Simulation summary

Compound; Theory; Remark; Result
amorphous Ge27Te37Se26S10; r²SCAN+rVV10; a learned potential made the glass; "mass density 4.687 g/cm³; E-modulus 18.5 GPa; average atomic coordination 2.57; bond length (mean) 2.496 Å; formation energy per atom -0.0841 eV per atom"
amorphous Si65Al35 oxynitride with 65% N; r²SCAN+rVV10; a learned potential made the glass; "mass density 3.026 g/cm³; E-modulus 206 GPa; average number of nearest neighbors per cation 4.10; bond length (mean) 1.770 Å; formation energy per atom -1.76 eV per atom"
Si-Al-Sr-O-N glass (cation ratio Si:Al:Sr = 51:38:11, N/(N+O) = 0.41); r²SCAN+rVV10; a learned potential made the glass; "mass density 3.127 g/cm³; E-modulus 144 GPa; average number of nearest neighbors per cation 4.40; bond length (mean) 1.907 Å; formation energy per atom -2.29 eV per atom"
non-crystalline Fe–B–C (73 at.% Fe, 22 at.% B and 5 at.% C); r2SCAN; a learned potential made the glass; "mass density 7.218 g/cm³; average atomic coordination 11.8; bond length (mean) 2.427 Å; formation energy per atom 0.0439 eV per atom"
silicon germanium oxide glass (Si0.95Ge0.05O2); r²SCAN+rVV10; a learned potential made the glass; "mass density 2.236 g/cm³; E-modulus 64.8 GPa; average number of nearest neighbors per cation 4.00; bond length (mean) 1.627 Å; formation energy per atom -2.91 eV per atom"
Si-Ca-O-N glass (cation ratio Si:Ca = 95:5, N/(N+O) = 0.25); r²SCAN+rVV10; a learned potential made the glass; "mass density 2.503 g/cm³; E-modulus 108 GPa; average number of nearest neighbors per cation 4.06; bond length (mean) 1.711 Å; formation energy per atom -2.43 eV per atom"
InGeSnOx glass (In:Ge:Sn = 64:18:18); r²SCAN+rVV10; a learned potential made the glass; "mass density 6.468 g/cm³; E-modulus 114 GPa; average number of nearest neighbors per cation 5.55; bond length (mean) 2.086 Å; formation energy per atom -1.79 eV per atom"
indium gallium zinc oxide glass (In0.72Ga0.18Zn0.1O1.45); r²SCAN+rVV10; a learned potential made the glass; "mass density 6.501 g/cm³; E-modulus 106 GPa; average number of nearest neighbors per cation 5.24; bond length (mean) 2.102 Å; formation energy per atom -1.80 eV per atom"
ZrNbAlOx glass (Zr:Nb:Al = 58:26:16); r²SCAN+rVV10; a learned potential made the glass; "mass density 4.988 g/cm³; E-modulus 121 GPa; average number of nearest neighbors per cation 6.05; bond length (mean) 2.057 Å; formation energy per atom -3.36 eV per atom"
amorphous Sb22Ge16Te62; r²SCAN+rVV10; a learned potential made the glass; "mass density 5.731 g/cm³; E-modulus 22.6 GPa; average atomic coordination 2.73; bond length (mean) 2.831 Å; formation energy per atom 0.0281 eV per atom"
amorphous Si40Al30W30; r2SCAN; a learned potential made the glass; "mass density 8.105 g/cm³; average atomic coordination 11.4; bond length (mean) 2.746 Å; formation energy per atom 0.0762 eV per atom"
Ge–Sb–S glass (22 at.% Ge, 36 at.% Sb and 42 at.% S); r²SCAN+rVV10; a learned potential made the glass; "mass density 4.405 g/cm³; E-modulus 27.8 GPa; average atomic coordination 2.85; bond length (mean) 2.523 Å; formation energy per atom -0.104 eV per atom"
Ge–Te–Se glass (34 at.% Ge, 24 at.% Te and 42 at.% Se); r²SCAN+rVV10; a learned potential made the glass; "mass density 4.649 g/cm³; E-modulus 19.4 GPa; average atomic coordination 2.67; bond length (mean) 2.476 Å; formation energy per atom -0.106 eV per atom"
non-crystalline Co–Fe–Ta–Cu (56 at.% Co, 18 at.% Fe, 17 at.% Ta and 9 at.% Cu); r2SCAN; a learned potential made the glass; "mass density 10.70 g/cm³; average atomic coordination 12.5; bond length (mean) 2.601 Å; formation energy per atom 0.0887 eV per atom"
non-crystalline Fe–Co–Ni–Zr (55 at.% Fe, 23 at.% Co, 11 at.% Ni and 11 at.% Zr); r2SCAN; a learned potential made the glass; "mass density 7.923 g/cm³; average atomic coordination 12.6; bond length (mean) 2.640 Å; formation energy per atom 0.00617 eV per atom"
amorphous Si19Se48.6Te32.4; a learned potential; -; "mass density 4.116 g/cm³; atomic number density 29.14 atoms/nm³; average coordination number Z 2.422"
ZrTaHfOx glass (Zr:Ta:Hf = 71:23:6); r²SCAN+rVV10; a learned potential made the glass; "mass density 6.379 g/cm³; E-modulus 121 GPa; average number of nearest neighbors per cation 6.34; bond length (mean) 2.098 Å; formation energy per atom -3.50 eV per atom"
amorphous Si31Ti11Te58 oxide; r²SCAN+rVV10; a learned potential made the glass; "mass density 4.534 g/cm³; E-modulus 52.3 GPa; average number of nearest neighbors per cation 4.12; bond length (mean) 1.847 Å; formation energy per atom -1.90 eV per atom"
amorphous Ti50Si22Nb15Ta13 oxide; r²SCAN+rVV10; a learned potential made the glass; "mass density 4.031 g/cm³; E-modulus 79.6 GPa; average number of nearest neighbors per cation 5.01; bond length (mean) 1.861 Å; formation energy per atom -3.09 eV per atom"
Al-Hf-Zr-O-N glass (cation ratio Al:Hf:Zr = 41:36:23, N/(N+O) = 0.4); r²SCAN+rVV10; a learned potential made the glass; "mass density 6.486 g/cm³; E-modulus 159 GPa; average number of nearest neighbors per cation 5.22; bond length (mean) 2.036 Å; formation energy per atom -2.67 eV per atom"
Ge–As–Sb–Te glass (5 at.% Ge, 13 at.% As, 21 at.% Sb and 61 at.% Te); r²SCAN+rVV10; a learned potential made the glass; "mass density 5.699 g/cm³; E-modulus 20.4 GPa; average atomic coordination 2.68; bond length (mean) 2.802 Å; formation energy per atom 0.0473 eV per atom"
Ge–Sb–Te–Se glass (29 at.% Ge, 5 at.% Sb, 59 at.% Te and 7 at.% Se); r²SCAN+rVV10; a learned potential made the glass; "mass density 5.412 g/cm³; E-modulus 22.4 GPa; average atomic coordination 2.65; bond length (mean) 2.676 Å; formation energy per atom 0.0246 eV per atom"
Si-B-O-N glass (cation ratio Si:B = 79:21, N/(N+O) = 0.47); r²SCAN+rVV10; a learned potential made the glass; "mass density 2.583 g/cm³; E-modulus 133 GPa; average number of nearest neighbors per cation 3.78; bond length (mean) 1.643 Å; formation energy per atom -1.87 eV per atom"
amorphous Si87Ca13 oxynitride with 66% N; r²SCAN+rVV10; a learned potential made the glass; "mass density 2.815 g/cm³; E-modulus 163 GPa; average number of nearest neighbors per cation 4.28; bond length (mean) 1.857 Å; formation energy per atom -1.71 eV per atom"
non-crystalline Mo–Al–W (70 at.% Mo, 18 at.% Al and 12 at.% W); r2SCAN; a learned potential made the glass; "mass density 9.847 g/cm³; average atomic coordination 12.8; bond length (mean) 2.859 Å; formation energy per atom 0.187 eV per atom"
Sb–Se glass (14 at.% Sb and 86 at.% Se); r²SCAN+rVV10; a learned potential made the glass; "mass density 4.582 g/cm³; E-modulus 14.4 GPa; bond length (mean) 2.474 Å; formation energy per atom 0.00812 eV per atom"
SnInAlOx glass (Sn:In:Al = 50:35:15); r²SCAN+rVV10; a learned potential made the glass; "mass density 6.333 g/cm³; E-modulus 126 GPa; average number of nearest neighbors per cation 5.70; bond length (mean) 2.078 Å; formation energy per atom -1.96 eV per atom"
Si-B-Ca-O-N glass (cation ratio Si:B:Ca = 89:6:5, N/(N+O) = 0.68); r²SCAN+rVV10; a learned potential made the glass; "mass density 2.759 g/cm³; E-modulus 171 GPa; average number of nearest neighbors per cation 4.05; bond length (mean) 1.763 Å; formation energy per atom -1.60 eV per atom"
SnInZrWOx glass (Sn:In:Zr:W = 38:30:25:7); r²SCAN+rVV10; a learned potential made the glass; "mass density 6.454 g/cm³; E-modulus 114 GPa; average number of nearest neighbors per cation 5.96; bond length (mean) 2.101 Å; formation energy per atom -2.28 eV per atom"
amorphous Hf71Ti14Al9Zr6 oxide; r²SCAN+rVV10; a learned potential made the glass; "mass density 8.078 g/cm³; E-modulus 152 GPa; average number of nearest neighbors per cation 6.23; bond length (mean) 2.072 Å; formation energy per atom -3.62 eV per atom"
indium zinc gallium oxide glass (In0.6Zn0.27Ga0.13O1.365); r²SCAN+rVV10; a learned potential made the glass; "mass density 6.372 g/cm³; E-modulus 106 GPa; average number of nearest neighbors per cation 5.07; bond length (mean) 2.090 Å; formation energy per atom -1.75 eV per atom"
amorphous Hf46Al24La24Ti6 oxide; r²SCAN+rVV10; a learned potential made the glass; "mass density 7.101 g/cm³; E-modulus 129 GPa; average number of nearest neighbors per cation 6.11; bond length (mean) 2.161 Å; formation energy per atom -3.62 eV per atom"